Simulation summary

| formula | space group | system | theory | remark | result |
|---|---|---|---|---|---|
| HfSiO4 with an amorphous structure | - | reaction Hf-O + CH3OH → Hf-OCH3 + H-O of one molecule with one Hf-O bond, at one 2.02 Å bond picked as typical, with the attacked Hf bonded to 6 O, and the leaving O to 3 Hf at angles of 113° and 147° to the bond | PBE0-D3(BJ) on r2SCAN+rVV10 geometries | a learned potential made the glass; the attacked bond doesn't fully break | theoretical transition-state band gap at Γ 6.81 eV; theoretical product-state energy gap of the cell at the Gamma point 6.46 eV |
| amorphous HfO2 surface carrying 6.7 × 10¹⁴ OH/cm² | - | band of the antisymmetric Hf-O stretch of O bonded to two Hf (mixed with the bend of OH bonded to two Hf; one mode per cell) at the reacting site after the step O-H* + HfCl4 → O-HfCl3* + HCl, 1.2 nm² cell | PBEsol | one small patch, and a learned potential made the glass; the product may have lower forms | mean length of the bonds involved in the stretch 1.910 angstrom |
| reaction Ni(tmeda)Cl2* + Si* → Ni(tmeda)Cl* + SiCl* on Ni/Si-terminated NiSi(010) (axes b < a < c) | - | tmeda: tetramethylethylenediamine | optB88-vdW//rev-vdW-DF2 | the same calculation in rev-vdW-DF2 missed its lab check; a lower minimum lies just before the saddle; only an estimate, as no saddle converged; further bonds break past the saddle | activation energy relative to the separately adsorbed reactants 0.10 eV |
| Si3Ge (P-4m2) with Tl on 4.17% of the Si sites (1.5×10²¹ cm⁻³) | - | ordered alloy, periodic array of neutral dopants, site beside 2 Si and 2 Ge, at the undoped r2SCAN lattice, site symmetry mm2, no spin-orbit coupling | LAK on r2SCAN geometries | not checked against measurements; another form is close in energy, and other methods may prefer it | free-hole density normalized to the dopant density (p/N_dop) 1 |
| amorphous SiO2 bearing 2.1 trimethylsiloxy groups and 2.1 OH groups per nm² | - | etch step (*O)3Si(OH) + HCl(g) → (*O)3SiCl + H2O(g) (HCl replacing OH), at the Si that starts bonded to O at 1.60, O at 1.61, O at 1.62 and O at 1.65 Å, whose 1.62 Å bond breaks, 1.45 nm² cell | r2SCAN+rVV10 | one patch of a glass that a learned potential made; one site of one small amorphous model | newly formed Si–Cl bond distance in the product state 2.03 angstrom |
| w-AlN | - | Ga_Al-N_i complex, charge +2, spin 1/2, about C1 symmetry | HSE06 | - | summed spin population Σρ(Al) 0.08 electrons; summed spin population Σρ(Ga) 0.00 electrons; summed spin population Σρ(N) 0.93 electrons |
| Al3Nb | I4/mmm, tetragonal | silicon diffusion by exchange with a vacancy, on Al's site, paired with a vacancy of Al | PBEsol on r2SCAN geometries | not checked against measurements; activation energies built on it missed their lab check | migration barrier within the (001) plane 1.06 eV; upper limit on the migration energy for diffusion in all three dimensions 1.30 eV; energy of the highest solute–vacancy exchange transition state above the lowest-energy solute–vacancy pair 1.05 eV |
| wurtzite GaN | P63mc | P on N's site next to interstitial N, charge 0, Cs symmetry, local vibrational mode: the 2nd highest of 4 | r2SCAN | - | mode kinetic energy fraction on the defect N 0.55; modal KE fraction (nearby N, higher value of 2) 0.18; fraction of the mode's kinetic energy on a nearby N atom (smaller contribution of 2 such atoms) 0.17; angle of the mode eigenvector to the crystallographic c axis at the defect's nitrogen atom 90 ° |
| BaTiO3 (perovskite, 8 f.u. cell, 4 Bi in place of Ba, 4 Sc in place of Ti) | - | one quasi-random cell, stress-free, space group Cc, pseudocubic axes a ≤ b ≤ c, single domain at 0 K and fixed strain | r2SCAN+rVV10 with PBEsol's Born charges and ε∞ | this method missed its lab check; the cell is polar, so this may be a frozen ferroelectric's response | minimum eigenvalue of the total (electronic + ionic) dielectric tensor 19.5; intermediate principal static dielectric constant 45.5; static dielectric constant κ along the highest-permittivity principal axis 54.3 |
| the reaction IrCl(CO)3* → Ir(CO)3* + Cl* on Al/Ir-terminated IrAl(110) precovered with 3.9 C2H5 per nm² | - | 1.02 nm² cell | harmonic transition-state theory on rev-vdW-DF2 | this method missed its lab check on clean surfaces' barriers; the saddle has no imaginary mode on a rigid slab; any barrier to entering the layer is left out; may be too fast, as any rise to the separated fragments isn't counted | common logarithm of the reaction probability per surface collision from the gas phase at 300 °C, layer blocking not included 0.0 |
| added La atom in a-Zr41Si11N48 | - | relaxed from the largest voids, mean over sites | RPBE on r2SCAN geometries | the same calculation in r2SCAN missed its lab check; a learned potential made the glass; other atoms move most in some hops; an estimate, as the glass settled further at some sites; single hops understate the barrier to diffusion | insertion energy at the transition state of the easiest hop, with respect to bulk La 1.61 eV |
| GeAsSe | Pnna | interstitial Au | HSE06 | a lower state may be missing; a charge may not be stable; a further charge may be stable; this method missed its lab check | lowest stable defect charge state -1 e |
| C11b WSi2 with Co substituted on Si sites at the (114)[1-10] symmetric tilt grain boundary | - | substituting on the most open Si site, one solute atom per 0.82 nm² | r2SCAN | not checked against measurements; may not be fully relaxed | segregation energy from substitutional solution in the WSi2 bulk (negative when the solute is bound) -0.90 eV |
| In-Ga-Zn oxide (amorphous, 1:3:6 metal atomic ratio) | - | O atom (bonded to 1 In and 2 Ga; 3.20 Å from the defect) at an O vacancy (charge 0; the missing O was bonded to 1 Ga and 3 Zn; nearest metals Ga at 1.6 Å, Zn at 1.7 Å, Zn at 1.8 Å, Zn at 2.7 Å and Zn at 3.0 Å) | LAK on r2SCAN geometries | such values missed their lab check; a learned potential made the glass | ¹⁷O quadrupolar coupling constant C_Q 4.69 MHz |
| 4H-SiC(0001):H (1 ML H on the top Si layer) after substitution of 6.1 H nm⁻² by I | - | reaction H(surface) + 1/2 I2(g) → I(surface) + 1/2 H2(g), 0.98 nm² cell | HSE06//r2SCAN+rVV10 | r2SCAN+rVV10 missed its lab check on metals; on the hexagonally stacked one of this polytype's two terraces | average reaction energy from zero to this coverage -0.19 eV |
| adsorbate-free monoclinic ZrO2(001) surface | - | ordered monolayer of the phosphonic acid C6H7O3P (R-PO(OH)2 → RPO3H* + H*, R = phenyl, H* on a surface anion) | r2SCAN+rVV10 on rev-vdW-DF2 geometries | not checked against measurements; the surface may rebuild to a lower form; a small difference, which magnifies errors; at one density or more, includes a rearrangement of the surface; at one density or more, protons moved, so the layer isn't quite the equation's product | ΔE_rxn per additional molecule for a coverage change from 2.48 to 3.73 nm⁻² (exothermic if negative) -3.0 eV |
| gaseous Ni(CO)2(NH3) | - | name: amminedicarbonylnickel | binary-encounter-Bethe (BEB) theory on G0W0 levels//ωB97X-D3(BJ) | not checked against measurements | total electron ionization cross section at 8 eV 0.212 Å²; total electron ionization cross section at 10 eV 0.885 Å²; total electron ionization cross section at 12 eV 1.51 Å²; total electron ionization cross section at 15 eV 2.41 Å²; total electron ionization cross section at 20 eV 4.87 Å²; total electron ionization cross section at 30 eV 8.88 Å² |
| diamond-cubic Ge | Fd-3m, cubic | Al_Ge-N_Ge complex, at the measured lattice, charge -1, spin 1/2, about Cs symmetry, nucleus: Ge with 4 Ge at 2.45 Å, 4.06 Å from the atom with the most spin | HSE06 | this charge is never the stable one | Voronoi spin population of the atom 0.032 electrons; spin-up minus spin-down s occupation in the atom's PAW sphere 0.004 electrons; N_p↑ − N_p↓ in the atom's PAW sphere 0.013 electrons; integrated d spin density inside the atomic PAW sphere 0.001 electrons |
| exit-channel complex of the gas-phase ScBr3 + TiCl4 → ScBr2Cl + TiBrCl3 ligand exchange | - | singlet | ωB97X-D3(BJ) | - | Ti–Br distance (bond formed in the reaction) 2.28 angstrom; Mayer bond order of the new Ti–Br bond made by the reaction 1.33 |
| clean Si0.5Ge0.5(001)-2×1 | - | band of the bend of SiH bonded to Ge and two Si (2 modes per cell) at the reacting site after the step AsH3(g) → AsH2* + H* (at the two atoms of one dimer (bare Si and bare Si)), 2.5 nm² cell | rev-vdW-DF2 | not checked against measurements; the product may have lower forms | infrared intensity I_⊥ (per cell, field perpendicular to the surface plane) 0.0 km/mol |
| Zr(NMe2)4 adsorbed on a free monolayer of WS2 | - | coverage 0.72 per nm², intact | rev-vdW-DF2//r2SCAN+rVV10 | not checked against measurements | E_slab+ads − E_slab − E_ads,free -0.73 eV |
| metathesis reaction HfCl4 + In(CH3)3 → Hf(CH3)Cl3 + In(CH3)2Cl in the gas phase | - | - | PW6B95-D3(BJ)//ωB97X-D3(BJ) | not checked against measurements | 298 K reaction enthalpy 21.2 kJ mol⁻¹ |
| ordered Hf0.5Zr0.5O2 | Pc, monoclinic | Sc_Hf-H_i complex, net spin 0 μB at charge 0 and 1 μB at charge -1 | DD-r2SCAN | one charge is never the lowest (negative U); such values missed their lab check | reorganization energy in charge state 0, from the optimized geometry of charge state -1 1.22 eV; Huang–Rhys factor for lattice relaxation after the charge-state change -1 → 0, evaluated in charge state 0 23; energy of the effective phonon mode at charge 0, 1D configuration coordinate for the 0/-1 transition 48 meV; energy of the effective phonon mode at charge -1, 1D configuration coordinate for the 0/-1 transition 45 meV |
| Zn diffusion in fcc Ir (bulk) | - | - | RPBE | the same calculation in r2SCAN missed its lab check | E_m(Zn_Ir–V_Ir) 2.33 eV |
| galena (PbS) | Fm-3m, cubic | Ru_i, in the growth that favours it most, with chemical potentials relative to the elements of 0 eV for Ru | r2SCAN+rVV10 with HSE06 band edges | a lower state may be missing; not checked against measurements | formation energy at the VBM for charge state +4 2.32 eV; formation energy at the VBM for charge state +3 2.10 eV; formation energy at the VBM for charge state +2 2.33 eV; formation energy at the VBM for charge state +1 2.78 eV; formation energy at the VBM for charge state 0 3.12 eV |
| polar orthorhombic (Pca21) HfO2 with La on 12.5% of the cation sites and compensating vacancies on 3.12% of the O sites, with the dopants filling adjacent cation planes in turn, normal to the polar phase's a axis | - | stress-free, Hf28La4O62 cell | HSE06 | not checked against measurements | arithmetic mean of the Voigt and Reuss bulk moduli 203 GPa; VRH shear modulus 94 GPa |
| gaseous AlC12H26NO3 in the saturated vapor over solid Al2(C11H23NO3)2(Me)2 (C11H23NO3 has SMILES COCCN(CC(C)(C)[O-])CC(C)(C)[O-]) | - | molecular crystal, space group P-1, 1 formula unit per primitive cell | PBE0-D4//rev-vdW-DF2 | the same calculation in rev-vdW-DF2 missed its lab check on differences between like compounds; melting and decomposition are ignored; this method overstates metal-organics' vapor pressures, on average over tenfold | gas-phase mole fraction at the 1 Torr saturation temperature 6.1e-05 |
| reaction Co(Me-amd)2* → Co(Me-amd)* + Me-amd* on Si-terminated CoSi2(111) precovered with 5.4 CH3 per nm² | - | 1.49 nm² cell, Me-amd: N,N'-dimethylacetamidinate | harmonic transition-state theory on r2SCAN+rVV10//rev-vdW-DF2 | the same calculation in rev-vdW-DF2 missed its lab check on clean surfaces' barriers; the barrier may be far too high, as the path may not begin at the reactant's lowest pose; the surface itself rearranges; the barrier may be far too high, as the top wasn't joined to the reactant; no saddle, as the path falls straight to the products; may be too fast, as any rise to the separated fragments isn't counted; may be bound too weakly, as this method favours another spin | common logarithm of the reaction probability per surface collision from the gas phase at 300 °C, layer blocking not included 0.0 |
| Al at the coincidence-site interface joining Ir(111) to TiN(001) | - | one solute atom per 1.02 nm², matched at 16:11 surface cells, rotated by 4.3°, TiN strained by 3.6% and 0.3% | RPBE | the same calculation in r2SCAN missed its lab check; an idealized interface, with no sites tried inside the TiN | Rice-Wang embrittlement energy per solute atom, signed negative for embrittlers and positive for cohesion enhancers, solute ending up on the Ir fracture surface -0.19 eV |
| zinc-blende GaP | - | Si_Ga-Si_Ga complex, charge 0, atom: Si with 3 P at 2.25 to 2.26 Å and 1 Si at 2.54 Å, part of the defect | r2SCAN | - | ground-state q_Bader(Si) 1.30 e |
| In-Ga-Zn oxide (amorphous, 1:4:1 metal atomic ratio) | - | O atom (bonded to 2 Ga and 1 Zn; 3.66 Å from the defect) at an O vacancy holding two H (charge 0; as two H on metals; the missing O was bonded to 3 Ga; nearest metals Ga at 2.1 Å, Ga at 2.3 Å, Ga at 2.9 Å, Zn at 3.0 Å and Ga at 3.2 Å) | LAK on r2SCAN geometries | such values missed their lab check; a learned potential made the glass; includes a lasting rearrangement of the glass | ¹⁷O quadrupolar coupling constant C_Q 5.41 MHz |
| amorphous Ga2O3 | - | Ga atom (with a share of the trapped electrons; neighbours O at 1.89, 1.90 and 1.93 Å; nearest metal Ga at 2.52 Å; 4.05 Å from the defect) at an O vacancy holding one H (charge -1; as H on metal; the missing O was bonded to 3 Ga; nearest metals Ga at 2.0 Å, Ga at 2.0 Å, Ga at 2.6 Å, Ga at 2.7 Å and Ga at 3.0 Å) | LAK on r2SCAN geometries | such values missed their lab check; a learned potential made the glass; metals trap two of the electrons | ⁷¹Ga quadrupole coupling C_Q (eQV_zz/h) -19.6 MHz; asymmetry parameter η of the electric field gradient tensor 0.54 |